Calculated properties

Calculations on Ga_Sn⁰ in GaMgN₃Sn [Cc] (36 atoms per supercell, pure elements as reference) with r²SCAN yield an E_form of 0.7 eV.
Calculations on Au_In⁰ in Au₄InSrZn [I4̄m2] (28 atoms per supercell, pure elements as reference) with MACE-MPA-0 (machine-learned potential) yield an E_form of 0.1 eV.
Calculations on Vac_S⁰ (site 3 of 4) in S₂Se₂VW [P3m1] (36 atoms per supercell, pure elements as reference) with r²SCAN+D3(BJ) yield an E_form of 1.9 eV.
With r²SCAN, we obtain for Vac_Pd⁰ (site 2 of 5) in Pd₁₄ScV [P4/mmm] (32 atoms per supercell, pure elements as reference) an E_form of 1.0 eV.
With GGA-PBEsol, we obtain for Cuᵢ⁰ in AuCuSn₂ [P1] (24 atoms per supercell, pure elements as reference) an E_form of 0.2 eV.
With r²SCAN, we obtain for Vac_V⁰ (next to 8 Ru and 6 V) in Ru₆SiV₅ [Cmmm] (36 atoms per supercell, pure elements as reference) an E_form of 1.3 eV.
With r²SCAN+SOC, we obtain for V_Se⁰ in ordered Hg₀.₇₅Zn₀.₂₅Se [I4̄2m] (32 atoms per supercell, pure elements as reference) (remark: doubtful: it includes the strain energy of another functional's geometry) an E_form of 1.8 eV.
Calculations on Si_Mg⁰ (7-fold site) in La₂Mg₆Si₃ [P31m] (66 atoms per supercell, pure elements as reference) with SG4 (remark: doubtful: it includes the strain energy of another functional's geometry) yield an E_form of 0.8 eV.